Simulation summary

We ran r2SCAN+rVV10 on the (100) facet of In2PAs in Pca21, orthorhombic (10.9 Å film) and found that its surface formation energy is 0.69 J/m2.